{"formula": "zinc-blende CdSe", "sg": "F-43m", "case": "(110) surface, 10.8 Å film", "xc": "HSE06@PBE", "theoretical smallest valence-to-conduction band gap at the same k-point [eV]": 2.009, "observed": "bulk CdSe (zincblende, F-43m): band gap = 1.7 eV (300 K)"}